DFT results

Task: estimate the r²SCAN result for a free-standing 5.1 nm thick (0001) film of titanium (Ti) in P6₃/mmc (22-layer slab at 300 K, current in the [112̄0] direction) (remark: not checked against measurements; magnetic here, unlike the bulk, perhaps spuriously; functionals differ widely on its moments).
Answer: G_ball/W 38.6 G₀/nm, Sharvin conductance per unit area 0.587 ×10¹⁵ S/m², (G_bal/A)/(G_bal/A)_bulk 0.958, conductivity normalised by its bulk value at the same constant τ 0.898 and ballistic conductance fraction max(G↑, G↓)/(G↑ + G↓) 50 %